Rb$_2$O (rubidium oxide) (R-3m), (10-11)-oriented surface, 18.2 Å slab
functional: PBEsol
CBM depth below vacuum: 1.4 eV

zinc blende magnesium selenide, (110)-oriented surface, 16.8 Å slab
functional: HSE06@PBE
ionization energy: 6.8 eV

HfWO4 (P21/c)
functional: PBEsol
computed band gap: 0.0 eV

Co2NiSi6 (P-3m1), neutral Co-on-Ni antisite, 36-atom cell, from the pure elements
functional: PBE
defect formation enthalpy ΔH$_f$: -0.2 eV